Simulation summary

At the r2SCAN molecular dynamics level, one impact of a neutral 25 eV Kr atom on pristine Cu(111) (projectile launched perpendicular to the surface, aimed to miss one top-layer copper atom by 0.71 Å and another by 1.90 Å, 0 K target, depths taken from the highest host atom, negative above it) (remark: one trajectory, not a mean) shows a projectile depth in the 54.4 fs snapshot of -0.87 angstrom, a projectile depth in the 95.3 fs snapshot of -0.84 angstrom, a projectile depth in the 175.7 fs snapshot of -1.96 angstrom, a projectile depth in the 247.4 fs snapshot of -3.21 angstrom, a projectile depth in the 285.3 fs snapshot of -3.88 angstrom and a projectile depth in the 355.7 fs snapshot of -5.11 angstrom.

At the PBEsol on HSE06 geometries level, the tantalum-zirconium pair (Ta_Hf–Zr_Hf) in monoclinic HfO₂ (charge -1, spin 1, about C1 symmetry, nucleus: Hf with 7 O at 2.04 to 2.26 Å, 3.4 Å from the atom with the most spin) shows an integrated spin magnetization in the atom's Voronoi volume of 0.028 electrons.

At the HISS level, the phosphorus-tin pair (P_Si–Sn_Si) in alpha-quartz SiO₂ (total spin moment of 0 μB in the +1 charge state and 1 μB in the 0 charge state) (remark: such values missed their lab check) shows an E(q = +1, Req of q = 0) − E(q = +1, Req of q = +1) of 2.33 eV and an E(q = 0, Req of q = +1) − E(q = 0, Req of q = 0) of 1.95 eV.

At the rev-vdW-DF2//r2SCAN+rVV10 level, the reaction Fe* + F* + SiBr4(g) → FeBr* + SiFBr3(g) at a top Fe atom (originally bonded to 5 F) on FeF₃(011̄2) at its fivefold site (1.33 nm² supercell) (remark: not checked against measurements; a state may be metastable) shows a reaction energy ΔE for taking up the ligand of -0.72 eV.

At the ωB97X-D3(BJ) level, the gas-phase formation of ZrCl₂F₂ and HCl from ZrCl₃F and HF by protonolysis shows a new Zr–F bond length in the first product of 1.89 angstrom, a Mayer bond order between the newly bonded Zr and F atoms in the first product of 0.96, a Hirshfeld charge of Zr in the first product of 0.85 e, a H–Cl internuclear separation for the new bond in the second-listed product of 1.28 angstrom and a H–Cl Mayer bond order in the second product (new bond) of 0.99.

According to r2SCAN on HSE06 geometries, scandium incorporated on the magnesium sublattice in rock-salt MgO (charge 0, spin 1/2, about D4h symmetry, nucleus: Sc with 6 O at 2.14 to 2.21 Å, part of the defect and with the most spin) (remark: not checked against measurements; a mean over unlike nuclei or directions; another electronic state than HSE06's; not a gapped ground state in this method) has a CQ(⁴⁵Sc) of 23.5 MHz.

According to ωB97M-V//ωB97X-D3(BJ), the gas-phase dissociation Pd(NH2)(acac)⁻ → Pd(NH2)⁻ + acac (acac: acetylacetonato) (remark: not checked against measurements) has an energy change on dissociation at 0 K of 3.37 eV.

At the DFT-PBEsol level, Al-substituted wurtzite ZnO (cation-site fraction 4.17%) with compensating cation vacancies (cation-site fraction 2.08%) (stress-free, one Zn₄₅Al₂O₄₈ SQS, homogeneous ferroelectric reversal along the path through the layered-hexagonal nonpolar reference) (remark: not checked against measurements) shows an energy barrier to polarisation reversal, ΔEb of 105.2 meV per formula unit and an energy of the switched state relative to the initial state, with the dopant sites unchanged of 0.1 meV per formula unit.